Simulation summary

- Au<sub>2</sub>CaBa (Pmmn): DFT-PBEsol electrical resistivity at 300 K 23.4 μΩ cm
- TaSm<sub>3</sub>O<sub>7</sub> (C222<sub>1</sub>): DFT-r2SCAN D<sub>calc</sub> 7.95 g/cm3, energy above the convex hull of competing phases -28 meV/atom
- W<sub>3</sub>Mg<sub>2</sub>O<sub>8</sub> (P6<sub>3</sub>mc): DFT-r2SCAN D<sub>calc</sub> 8.42 g/cm3, cohesive energy of the solid 6.28 eV/atom
- TaO<sub>5</sub>As (Pnma): DFT-r2SCAN mean atomic volume 13.7 Å^3/atom
- GaAgSr<sub>2</sub>I (R3m): phonons alone in PBEsol, at 300 K electron MFP at room temperature 5.8 nm
- Sr2AgPI2 (P-3m1): r2SCAN+rVV10 theoretical bandgap 1.01 eV
- Ga<sub>2</sub>MgTe<sub>2</sub>S<sub>2</sub> (R-3m): r2SCAN+rVV10 D<sub>calc</sub> 4.42 g/cm3, cohesive energy of the solid 3.59 eV/atom
- Hf<sub>2</sub>Sm<sub>2</sub>O<sub>7</sub> (Fd-3m): DFT-r2SCAN total (electronic + ionic) dielectric constant 32.0
- Sr<sub>2</sub>NaSbS<sub>4</sub> (Cm): the Wannier-Mott model (on r2SCAN's masses and permittivity) Wannier exciton Bohr radius a<sub>X</sub> 14.1 Å, Wannier-Mott exciton binding energy 0.099 eV
- Al<sub>2</sub>Pt<sub>2</sub>Mg (P-3m1): DFT-r2SCAN total magnetic moment per atom 0.00 μB/atom
- PtLiH<sub>3</sub> (Pm-3m): phonons alone in r2SCAN, at 300 K r2SCAN electron mean free path at room temperature 33.4 nm
- BiGaPd<sub>5</sub> (P4/mmm): linear response in PBEsol electron-phonon coupling constant 0.15
- TlNaRb<sub>2</sub>F<sub>6</sub> (Fm-3m): r2SCAN+rVV10 theoretical bandgap 4.42 eV
- CdHgRb<sub>2</sub>Br<sub>6</sub> (Fm-3m): r2SCAN+rVV10 highest hole effective mass in any crystal direction 0.59 m_e, splitting between the top two valence bands at the VBM 0.00 eV, minimum CB to CB+1 separation ΔE<sub>min</sub> around the CBM 4.41 eV, closest approach in energy of the top valence band to the next lower band around the VBM 0.00 eV, energy separation between the CBM and the opposite-spin conduction band edge 0.00 eV, energy separation between the VBM and the opposite-spin valence band edge 0.00 eV
- Al<sub>3</sub>VGe (R-3m): DFT-r2SCAN formation energy -0.06 eV/atom
- ZnCaSb<sub>2</sub> (P4/nmm): DFT-PBEsol theoretical bandgap 0.00 eV